Calculated properties

B2 CaPd, neutral O at an interstitial site, 32-atom cell by PBEsol -> density of states within about 0.4 eV of the Fermi energy 0.350 states/eV per atom
rhombohedral nickel gold arsenide (NiAu₃As₈) (R3̄) by LDA (remark: doubtful: it includes the strain energy of another functional's geometry) -> ΔEf -0.09 eV/atom